CdHg2S3(010) surface (Cc), t_film = 6.2 Å
functional: HSE06
avg. NN distance r_NN: 2.479 Å
distance between the top and bottom atomic planes of the slab: 4.436 Å
minimum atomic pair distance r_min: 2.447 Å

Na2CdTiO4(100) surface (I-4), t_film = 12.7 Å
functional: HSE06
avg. NN distance r_NN: 1.959 Å
distance between the top and bottom atomic planes of the slab: 11.88 Å
minimum atomic pair distance r_min: 1.710 Å

γ-MnO2(001) surface (C2/m), t_film = 6.0 Å
functional: HSE06
remark: not the ground state
avg. NN distance r_NN: 1.829 Å
distance between the top and bottom atomic planes of the slab: 5.963 Å
minimum atomic pair distance r_min: 1.801 Å

LuBiO3(11-20) surface (R3c), t_film = 8.8 Å
functional: HSE06
avg. NN distance r_NN: 2.114 Å
distance between the top and bottom atomic planes of the slab: 8.290 Å
minimum atomic pair distance r_min: 2.040 Å

In2AlNAs2(11-20) surface (P3m1), t_film = 3.9 Å
functional: r2SCAN
avg. NN distance r_NN: 2.234 Å
distance between the top and bottom atomic planes of the slab: 3.064 Å
minimum atomic pair distance r_min: 2.063 Å

SrCuGe(110) surface (I41md), t_film = 4.6 Å
functional: r2SCAN
avg. NN distance r_NN: 2.516 Å
distance between the top and bottom atomic planes of the slab: 3.585 Å
minimum atomic pair distance r_min: 2.279 Å

ScAgSn (P-6m2), (11-20) surface, 9.3 Å film
functional: r2SCAN
avg. NN distance r_NN: 2.870 Å
distance between the top and bottom atomic planes of the slab: 7.372 Å
minimum atomic pair distance r_min: 2.691 Å

VIr3 (Pm-3m), (311) surface, 3.4 Å film
functional: r2SCAN
avg. NN distance r_NN: 2.476 Å
distance between the top and bottom atomic planes of the slab: 2.127 Å
minimum atomic pair distance r_min: 2.408 Å

RbO2F2(010) surface (C2/m), t_film = 6.6 Å
functional: PBEsol
avg. NN distance r_NN: 1.799 Å
distance between the top and bottom atomic planes of the slab: 4.099 Å
minimum atomic pair distance r_min: 1.162 Å

La3Ni2Ge2(100) surface (Immm), t_film = 8.5 Å
functional: r2SCAN
avg. NN distance r_NN: 2.625 Å
distance between the top and bottom atomic planes of the slab: 6.564 Å
minimum atomic pair distance r_min: 2.277 Å

Pd2AuBi4(10-11) surface (R-3m), t_film = 3.9 Å
functional: r2SCAN
avg. NN distance r_NN: 2.823 Å
distance between the top and bottom atomic planes of the slab: 1.980 Å
minimum atomic pair distance r_min: 2.800 Å

4H-Ag (P63/mmc), (10-11) surface, 6.6 Å film
functional: r2SCAN
avg. NN distance r_NN: 2.845 Å
distance between the top and bottom atomic planes of the slab: 5.033 Å
minimum atomic pair distance r_min: 2.836 Å

Li2BrI (I-42d), (110) surface, 8.6 Å film
functional: HSE06
avg. NN distance r_NN: 2.523 Å
distance between the top and bottom atomic planes of the slab: 6.841 Å
minimum atomic pair distance r_min: 2.416 Å

MnPt7Si2(100) surface (I4/mmm), t_film = 7.9 Å
functional: r2SCAN
remark: not the ground state
avg. NN distance r_NN: 2.466 Å
distance between the top and bottom atomic planes of the slab: 5.976 Å
minimum atomic pair distance r_min: 2.346 Å

Pb2HgO2Cl2 (C2/m), nanosheet, 2L
functional: r²SCAN+rVV10
avg. NN distance r_NN: 2.411 Å
vertical height h between the lowest and highest atoms: 10.89 Å
average interlayer distance d: 6.572 Å

L12 Co3Pd(111) surface, t_film = 6.2 Å
functional: r2SCAN
avg. NN distance r_NN: 2.485 Å
distance between the top and bottom atomic planes of the slab: 4.445 Å
minimum atomic pair distance r_min: 2.455 Å